Within DFT (r2SCAN), Ga3Mg2Pd4 (C2/m, #12) is found to have an EFG Vzz (Mg) of 1.16 ×10²¹ V/m², a ηQ(Mg) of 0.25, an absolute value of the nuclear quadrupole coupling constant of magnesium of 5.56 MHz and a highest nuclear quadrupole resonance frequency of magnesium of 1.65 MHz.

Within r2SCAN+rVV10, I3TlYb (Cmcm, #63) is found to have an EFG Vzz (Tl) of 5.32 ×10²¹ V/m² and a ηQ(Tl) of 0.05.

Within DFT (r2SCAN), InGa3Sn2 (Cmcm) is found to have an EFG Vzz (In) of 4.61 ×10²¹ V/m², a ηQ(In) of 0.18, an absolute value of the nuclear quadrupole coupling constant of indium of 86.1 MHz, a highest nuclear quadrupole resonance frequency of indium of 14.3 MHz, an EFG Vzz (Sn) of 3.25 ×10²¹ V/m² and a ηQ(Sn) of 0.32.

Within r2SCAN+rVV10, antimony sulfochloride (SbSCl) (Pnma, #62) is found to have an EFG Vzz (Sb) of -23.8 ×10²¹ V/m², a ηQ(Sb) of 0.17, an absolute value of the nuclear quadrupole coupling constant of antimony of 313 MHz, a highest nuclear quadrupole resonance frequency of antimony of 93.2 MHz, an EFG Vzz (S) of 5.86 ×10²¹ V/m² and a ηQ(S) of 0.91.

Within DFT (r2SCAN), Ba2PPd6Sn (R-3m, #166) is found to have an EFG Vzz (P) of 2.35 ×10²¹ V/m² and a ηQ(P) of 0.00.

Within DFT (r2SCAN), NiPt5 (C2/m, #12) is found to have an EFG Vzz (Ni) of 2.52 ×10²¹ V/m², a ηQ(Ni) of 0.10, an absolute value of the nuclear quadrupole coupling constant of nickel of 9.87 MHz and a highest nuclear quadrupole resonance frequency of nickel of 4.94 MHz.

Within DFT (r2SCAN), Cu2NaSb2Y (P-3m1, #164) is found to have an EFG Vzz (Cu) of 5.51 ×10²¹ V/m², a ηQ(Cu) of 0.00, an absolute value of the nuclear quadrupole coupling constant of copper of 29.3 MHz, a highest nuclear quadrupole resonance frequency of copper of 14.7 MHz, an EFG Vzz (Sb) of -6.74 ×10²¹ V/m² and a ηQ(Sb) of 0.00.

Within DFT (r2SCAN), BiFS (P63mc, #186) is found to have an EFG Vzz (Bi) of -10.7 ×10²¹ V/m², a ηQ(Bi) of 0.00, an absolute value of the nuclear quadrupole coupling constant of bismuth of 109 MHz, a highest nuclear quadrupole resonance frequency of bismuth of 18.1 MHz, an EFG Vzz (S) of -2.10 ×10²¹ V/m² and a ηQ(S) of 0.00.

Within DFT (r2SCAN), CaMg6Ga (Amm2) is found to have an EFG Vzz (Ca) of 1.37 ×10²¹ V/m², a ηQ(Ca) of 0.38, an absolute value of the nuclear quadrupole coupling constant of calcium of 1.35 MHz, a highest nuclear quadrupole resonance frequency of calcium of 0.285 MHz, an EFG Vzz (Ga) of -6.45 ×10²¹ V/m² and a ηQ(Ga) of 0.55.

Within r2SCAN+rVV10, BrF3Ru (Cmmm, #65) is found to have an EFG Vzz (Ru) of 2.84 ×10²¹ V/m², a ηQ(Ru) of 0.32, an absolute value of the nuclear quadrupole coupling constant of ruthenium of 31.6 MHz, a highest nuclear quadrupole resonance frequency of ruthenium of 9.28 MHz, an EFG Vzz (Br) of -38.0 ×10²¹ V/m² and a ηQ(Br) of 0.35.

potassium tetrafluoroferrate(III) (KFeF4) (Pnma, #62) was studied in r2SCAN+U, where its EFG Vzz (Fe) equals -7.30 ×10²¹ V/m² and its ηQ(Fe) equals 0.02.

K2O12P4Zn (Cc, #9) was studied in DFT (r2SCAN), where its EFG Vzz (Zn) equals 4.77 ×10²¹ V/m², its ηQ(Zn) equals 0.47, its absolute value of the nuclear quadrupole coupling constant of zinc equals 14.1 MHz and its highest nuclear quadrupole resonance frequency of zinc equals 4.07 MHz.

Br3ClH2Pu2 (P3m1, #156) was studied in r2SCAN+rVV10, where its EFG Vzz (Cl) equals 0.66 ×10²¹ V/m², its ηQ(Cl) equals 0.38, its absolute value of the nuclear quadrupole coupling constant of chlorine equals 1.30 MHz and its highest nuclear quadrupole resonance frequency of chlorine equals 0.665 MHz.

Within DFT (r2SCAN), F4MoNa2O2 (P21/c, #14) is found to have an EFG Vzz (Mo) of 11.8 ×10²¹ V/m², a ηQ(Mo) of 0.82, an absolute value of the nuclear quadrupole coupling constant of molybdenum of 6.26 MHz and a highest nuclear quadrupole resonance frequency of molybdenum of 1.70 MHz.

Within r2SCAN+U, PbIn2NpBr8 (P2/m) is found to have an EFG Vzz (Pb) of -15.3 ×10²¹ V/m², a ηQ(Pb) of 0.69, an EFG Vzz (In) of 6.10 ×10²¹ V/m², a ηQ(In) of 0.20, an absolute value of the nuclear quadrupole coupling constant of indium of 114 MHz and a highest nuclear quadrupole resonance frequency of indium of 18.9 MHz.

C8H8Br2N2OSTe (P-1) was studied in r2SCAN+rVV10, where its EFG Vzz (S) equals -19.9 ×10²¹ V/m², its ηQ(S) equals 0.32, its absolute value of the nuclear quadrupole coupling constant of sulfur equals 33.4 MHz and its highest nuclear quadrupole resonance frequency of sulfur equals 17.0 MHz.